Computed values

| Crystal | System | Method | Remark | Residual energy change ΔE (relaxed slab and departed species at rest minus unperturbed slab and free projectile) [eV] |
|---|---|---|---|---|
| Ge(100)-(2×1) with Cl-saturated dimers (1 Cl on each dimer Ge) | one impact of a neutral 25 eV Ar atom, normal incidence, aimed 0.1 Å from the highest Ge atom, on a line passing 0.70 Å from an Cl 2.0 Å above the top and 0.10 Å from an Ge at the top, slab at 0 K | RPBE on r2SCAN geometries | not checked against measurements; not converged with the k-mesh; one trajectory, not a mean | 5.20 |
| fluorinated monoclinic HfO2(-111), with 18.3 F per nm² | one impact of a neutral 25 eV Ar atom, incident at 55° from the normal, on a line that passes 1.85 Å from F 1.2 Å above the top and 0.91 Å from F 0.9 Å above the top, slab at 0 K | r2SCAN+rVV10 on r2SCAN geometries | not checked against measurements; one trajectory, not a mean | 0.65 |
| freestanding 1L h-BN | one impact of a neutral 50 eV Ar atom, incident along the normal, aimed at a point 0.1 Å from the highest B atom, on a line that passes 0.10 Å from B at the top and 1.38 Å from N at the top, slab at 0 K | r2SCAN+rVV10 on r2SCAN geometries | not checked against measurements; one trajectory, not a mean | 16.38 |
| clean (100) surface of Si0.5Ge0.5 with a p(2×2) arrangement of buckled dimers | one impact of a neutral 25 eV Ar atom, incident along the normal, aimed at a point 0.1 Å from the highest atom, which is Ge, on a line that passes 0.09 Å from Ge at the top and 1.84 Å from Ge 1.7 Å below the top, slab at 0 K | r2SCAN | not checked against measurements; a longer run might end differently; one trajectory, not a mean | 3.47 |
| bare anatase TiO2(101) | one impact of a neutral 25 eV Ar atom, incident along the normal, aimed at a point 0.1 Å from the highest Ti atom, on a line that passes 1.58 Å from O at the top and 0.10 Å from Ti 0.9 Å below the top, slab at 0 K | r2SCAN | not checked against measurements; one trajectory, not a mean | 2.63 |
| bare Si(100), with buckled dimers (p(2×2)) | one impact of a neutral 25 eV Ar atom, incident at 55° from the normal, on a line that passes 0.80 Å from Si at the top and 1.31 Å from Si 1.4 Å below the top, slab at 0 K | PBEsol on r2SCAN geometries | not checked against measurements; not converged with the k-mesh; one trajectory, not a mean | 2.52 |